At the HISS + transition-state theory with r²SCAN prefactors level, an O vacancy with one H inside, in amorphous InGaO (cation ratio In:Ga = 1:1) (averaged over sites) (remark: a learned potential made the glass; not checked against measurements; in r2SCAN it would probably ionise first at some sites) shows a log10 of the hop rate (s⁻¹) for the lowest-barrier H jump between metal atoms, charge state +1, 100 °C of -8.9 and a log10 of the hop rate (s⁻¹) for the lowest-barrier H jump between metal atoms, charge state +1, 250 °C of -2.5.
According to DFT-r2SCAN, the nitrogen–vacancy complex (NP–VP) in InP (indium phosphide) (ground-state structure at each charge state q) has a lowest principal value of the elastic dipole tensor for q = +1, EF = E_VBM (positive = expansive) of -19.0 eV, an elastic dipole P_mid (intermediate eigenvalue, positive for outward expansion of the crystal), charge +1, EF = VBM of -13.3 eV and a P1 in the +1 charge state for EF = Ev (elastic dipole principal values ordered P1 ≥ P2 ≥ P3, positive for dilatation of the crystal) of -9.0 eV.
At the rev-vdW-DF2 level, an ordered monolayer of the phosphonic acid C4H11O3P (R-PO(OH)2 → RPO3* + H2, R = butyl) on bare RuAl(110) surface (2-molecule cell, 3.19 molecules/nm²) (remark: this kind of calculation missed its lab check; r2SCAN+rVV10's magnetism here may be an artefact; such tilts were far too large; the molecules pull a cation off the surface, and may etch it) shows a tail tilt ⟨θ⟩ from the surface normal of 36 °.
According to DFT-PBEsol, the band of the antisymmetric Si-O stretch of OH bonded to Si (mixed with the bend of OH bonded to Si; one mode per cell) at the reacting site before the step O-H* + SiMe3Cl → O-SiMe3* + HCl on amorphous SiO2 with 4.1 OH per nm² (1.5 nm² cell) (remark: such values missed their lab check in r2SCAN+rVV10; one small patch, and a learned potential made the glass) has a harmonic vibrational frequency of 1019 cm^-1.
At the rev-vdW-DF2 level, the reaction CHCHCH* → CHCHC* + H* on Al/Cu-terminated θ-CuAl2(101) (remark: this method missed its lab check; the surface itself rearranges) shows an activation energy from the adsorbed reactant of 1.23 eV.
At the optB88-vdW//rev-vdW-DF2 level, the surface reaction C5H5* → cyclo[CCHCHCHCH]* + H* over Rh(100) (remark: the same calculation in rev-vdW-DF2 missed its lab check) shows an activation energy from the adsorbed reactant of 1.41 eV.
At the r²SCAN+rVV10 level, the band of the umbrella of CH3 bonded to C (2 modes per cell) at the reacting site after the step Ru(dmbd)(CO)3 → Ru(dmbd)(CO)2* + CO (dmbd = 2,3-dimethylbutadiene) on β-Si3N4(0001) with 6.0 NH2/nm² and 6.0 NH/nm² (lateral cell size 1.5 nm²) (remark: not checked against measurements; the product may have lower forms) shows a surface-normal component of the infrared intensity per cell of 3.5 km/mol.
At the LAK on r²SCAN geometries level, an O atom (bonded to 2 In and 1 Ga; 2.06 Å from the defect) at an O vacancy (charge +2; the missing O was bonded to 2 In and 2 Ga; nearest metals Ga at 2.3 Å, In at 2.3 Å, Ga at 2.4 Å, In at 2.6 Å and Ga at 3.4 Å) in amorphous ternary oxide containing indium and gallium in a mole ratio of 3 to 1 (remark: such values missed their lab check; a learned potential made the glass; includes a lasting rearrangement of the glass) shows a ¹⁷O quadrupolar coupling constant C_Q of 5.95 MHz.
At the PBEsol ΔSCF on r²SCAN+rVV10 geometries level, a Ta atom (in C8H24N4Ta; bonded to 4 N, and to O of the surface) of the adsorbed product of the step O-H* + Ta(NMe2)5 → O-Ta(NMe2)4* + HNMe2 on hydroxylated anatase TiO2(001), with 4.7 terminal OH per nm² (coverage 0.78 per nm²) (remark: not checked against measurements; the real surface's full reconstruction is left out; the product may have lower forms; less sure for a transition metal in a compound) shows a core-level shift ΔEB of Ta 4f7/2 referenced to Ta bonded to 5 N in isolated PDMAT molecules of 1.07 eV.
At the HSE06 on r²SCAN geometries level, an O atom (bonded to 3 Zn at 1.87 to 1.91 Å) in amorphous ternary oxide containing gallium and zinc in a mole ratio of 1 to 2 (pristine structure from quench run 7) (remark: such values missed their lab check; a learned potential made the glass) shows a ¹⁷O quadrupolar coupling constant C_Q of 3.90 MHz.
At the PBEsol ΔSCF on r²SCAN+rVV10 geometries level, a C atom (bonded to 3 H and N; one of 2 alike) of intact adsorbed HNMe2 on pristine monoclinic HfO2(001) (0.95 nm⁻² coverage) (remark: not checked against measurements; the surface is metastable, as it has a lower form) shows a carbon 1s core-electron binding-energy shift relative to C bonded to 3 H and N in gaseous HNMe2 of 0.06 eV.
According to transition-state theory with Eckart tunneling on r²SCAN-D4//ωB97X-D3(BJ), the gas-phase ligand exchange Ir(acac)3 + AlH3 → IrH(acac)2 + AlH2(acac) (acac: acetylacetonate) (remark: not checked against measurements; in ωB97M-V at 300 °C it's limited by collisions, so only an upper bound; part of the path wasn't followed, so the barrier may be higher; a far lower saddle may exist; overstated, as the saddle lies below the reactants) has a log₁₀ of the rate coefficient in cm³ molecule⁻¹ s⁻¹ at 100 °C in the high-pressure limit of -9.4, a log₁₀ of the rate coefficient in cm³ molecule⁻¹ s⁻¹ at 200 °C in the high-pressure limit of -9.4, a log₁₀ of the rate coefficient in cm³ molecule⁻¹ s⁻¹ at 300 °C in the high-pressure limit of -9.5 and a log₁₀ of the rate coefficient in cm³ molecule⁻¹ s⁻¹ at 400 °C in the high-pressure limit of -9.9.
According to r²SCAN+rVV10 with HSE06 band edges + a hydrogenic model with r²SCAN's band mass, beryllium replacing indium (BeIn) in ordered In0.75Al0.25As [No. 215] (ordered alloy) (remark: spin-orbit coupling matters here, and is left out; this method missed its lab check) has an acceptor level (0/-1) above Ev of 0.04 eV and an acceptor level (0/-1) below Ec of 0.99 eV.
According to LAK on r²SCAN geometries, an O atom (bonded to 2 In and 2 Zn; 3.05 Å from the defect) at an O vacancy holding one H (charge +1; as H on metal; the missing O was bonded to 1 In and 2 Zn; nearest metals Zn at 1.8 Å, In at 2.1 Å, Zn at 2.4 Å, Zn at 3.4 Å and Zn at 3.5 Å) in amorphous In-Zn oxide (In:Zn = 1:1) (remark: such values missed their lab check; a learned potential made the glass; the structure isn't a minimum in HSE06) has a ¹⁷O quadrupolar coupling constant C_Q of 1.42 MHz.
At the DFT-PBEsol level, t-HfO2:Mg (P42/nmc) with 6.25% Mg on the cation sublattice and 3.12% charge-compensating V_O on the O sublattice (in-plane lattice fixed to the polar phase's (111) plane at -2% biaxial strain, most stable orientation of this phase, one Hf30Mg2O62 special quasirandom structure) (remark: the same calculation in r2SCAN+rVV10 missed its lab check; the tetragonal cell is distorted, and is tetragonal only on average) shows a ΔE vs. polar Pca21 film of -3.8 meV per formula unit.
At the r²SCAN+rVV10 level, one O atom on free-standing monolayer h-BN with a four-atom hole (one N and its three neighbours) whose 6 rim atoms are replaced by O (in its as-landed position) (remark: bonds of the sheet break open) shows a d⊥ from the sheet midplane of 1.29 Å, an O Bader charge of -0.98 e, an on-site magnetic moment of O within the PAW radius of 0.00 Bohr magnetons, a minimum guest-to-sheet oxygen–boron distance r_min of 1.42 Å, a minimum guest-to-sheet oxygen–nitrogen distance r_min of 1.44 Å and a maximum atomic displacement in the sheet of 0.81 Å.